## MgAgLa₂ (space group No. 38)
r²SCAN results
remark: doubtful
density of states within about 0.2 eV of the Fermi energy: 0.870 states/eV per atom